Computed values

## Cd3SnTe4 (No. 121), constrained to the Zn3SnTe4 lattice
PET-OMAD-S (machine-learned potential) results
lowest optical phonon frequency at Γ (imaginary shown as negative): -42.46 1/cm

## K2SeS (P63mc)
DFT (PBEsol) results
lowest optical phonon frequency at Γ (imaginary shown as negative): 44.63 1/cm